First-principles data

[ωB97X-D3(BJ)] association complex formed by SnH₃Cl and BH₃ in the gas phase before they exchange ligands to yield SnH₄ and BH₂Cl, multiplicity = 1: r_Sn–Cl (bond cleaved in the reaction) = 2.33 angstrom, Sn-Cl MBO (bond broken on reaction) = 0.95, r_B–H (bond cleaved in the reaction) = 1.30 angstrom, B-H MBO (bond broken on reaction) = 0.55, r(Sn–H) for the bond made in the reaction = 1.89 angstrom, Mayer bond index of the Sn-H bond that the reaction creates = 0.40